1. Ba₂Pd₃InGa₄ [P4̄m2, no. 115]: DFT-r2SCAN EFG V_zz (Ba) 1.30 ×10²¹ V/m², quadrupole asymmetry parameter for barium 0.71, Ba quadrupolar coupling magnitude 7.43 MHz, highest ν_NQR(Ba) 4.02 MHz, EFG V_zz (In) -5.99 ×10²¹ V/m², quadrupole asymmetry parameter for indium 0.00
2. SnTe [R3m, no. 160]: r²SCAN+rVV10 EFG V_zz (Sn) -0.79 ×10²¹ V/m², quadrupole asymmetry parameter for tin 0.00, EFG V_zz (Te) -0.85 ×10²¹ V/m², quadrupole asymmetry parameter for tellurium 0.00
3. InO(OH) [P213]: DFT-r2SCAN EFG V_zz (In) 7.64 ×10²¹ V/m², quadrupole asymmetry parameter for indium 0.00, In quadrupolar coupling magnitude 143 MHz, highest ν_NQR(In) 23.8 MHz, EFG V_zz (H) 1.77 ×10²¹ V/m², quadrupole asymmetry parameter for hydrogen 0.00
4. Sr₃InAs₃ [Cmce, no. 64]: r²SCAN+rVV10 EFG V_zz (In) -5.43 ×10²¹ V/m², quadrupole asymmetry parameter for indium 0.57, In quadrupolar coupling magnitude 101 MHz, highest ν_NQR(In) 16.4 MHz
5. La₂ZnScSe₅ [Cmc2₁, no. 36]: DFT-r2SCAN EFG V_zz (Zn) 6.01 ×10²¹ V/m², quadrupole asymmetry parameter for zinc 0.10, Zn quadrupolar coupling magnitude 17.7 MHz, highest ν_NQR(Zn) 5.31 MHz, EFG V_zz (Sc) 0.46 ×10²¹ V/m², quadrupole asymmetry parameter for scandium 0.99
6. Y₃Pd [Cmcm, no. 63]: DFT-r2SCAN EFG V_zz (Pd) 11.9 ×10²¹ V/m², quadrupole asymmetry parameter for palladium 0.41, Pd quadrupolar coupling magnitude 191 MHz, highest ν_NQR(Pd) 55.5 MHz
7. YZr₂Zn₃ [P4/mmm, no. 123]: DFT-r2SCAN EFG V_zz (Y) -5.14 ×10²¹ V/m², quadrupole asymmetry parameter for yttrium 0.00, EFG V_zz (Zr) 2.21 ×10²¹ V/m², quadrupole asymmetry parameter for zirconium 0.00, Zr quadrupolar coupling magnitude 9.41 MHz, highest ν_NQR(Zr) 2.82 MHz
8. Ag2ZnSiSe4 [I-4]: DFT-r2SCAN EFG V_zz (Zn) -0.44 ×10²¹ V/m², quadrupole asymmetry parameter for zinc 0.00, Zn quadrupolar coupling magnitude 1.31 MHz, highest ν_NQR(Zn) 0.392 MHz, EFG V_zz (Si) 0.053 ×10²¹ V/m², quadrupole asymmetry parameter for silicon 0.00
9. AgBiCoF6 [P-31c]: r²SCAN+U EFG V_zz (Ag) 3.09 ×10²¹ V/m², quadrupole asymmetry parameter for silver 0.00, EFG V_zz (Bi) 20.5 ×10²¹ V/m², quadrupole asymmetry parameter for bismuth 0.00, Bi quadrupolar coupling magnitude 209 MHz, highest ν_NQR(Bi) 34.9 MHz
10. CaYIrGa [Amm2, no. 38]: DFT-r2SCAN EFG V_zz (Ga) 8.33 ×10²¹ V/m², quadrupole asymmetry parameter for gallium 0.13, Ga quadrupolar coupling magnitude 34.4 MHz, highest ν_NQR(Ga) 17.3 MHz
11. NiFeCr4S8 [F-43m]: DFT-r2SCAN EFG V_zz (Cr) -0.60 ×10²¹ V/m², quadrupole asymmetry parameter for chromium 0.20, Cr quadrupolar coupling magnitude 2.18 MHz, highest ν_NQR(Cr) 1.10 MHz
12. LiMnFeF₆ [P321, no. 150]: r²SCAN+U EFG V_zz (Mn) 1.10 ×10²¹ V/m², quadrupole asymmetry parameter for manganese 0.25, Mn quadrupolar coupling magnitude 8.77 MHz, highest ν_NQR(Mn) 2.60 MHz, EFG V_zz (Fe) -1.18 ×10²¹ V/m², quadrupole asymmetry parameter for iron 0.41
13. C12H12Cl4N2Pt [P-1]: r²SCAN+rVV10 EFG V_zz (N) 1.88 ×10²¹ V/m², quadrupole asymmetry parameter for nitrogen 0.40, N quadrupolar coupling magnitude 0.929 MHz, highest ν_NQR(N) 0.790 MHz
14. SrB₁₂H₁₂ [P31c, no. 159]: DFT-r2SCAN EFG V_zz (Sr) -2.08 ×10²¹ V/m², quadrupole asymmetry parameter for strontium 0.00, Sr quadrupolar coupling magnitude 15.4 MHz, highest ν_NQR(Sr) 2.56 MHz
15. TlMnGeSe₃ [P2₁/m, no. 11]: r²SCAN+rVV10 EFG V_zz (Tl) -7.15 ×10²¹ V/m², quadrupole asymmetry parameter for thallium 0.12, EFG V_zz (Mn) 2.44 ×10²¹ V/m², quadrupole asymmetry parameter for manganese 0.24, Mn quadrupolar coupling magnitude 19.5 MHz, highest ν_NQR(Mn) 5.78 MHz
16. Ca₂Sc₃Ge₄ [Pnma, no. 62]: DFT-r2SCAN EFG V_zz (Ca) 1.56 ×10²¹ V/m², quadrupole asymmetry parameter for calcium 0.42, Ca quadrupolar coupling magnitude 1.54 MHz, highest ν_NQR(Ca) 0.323 MHz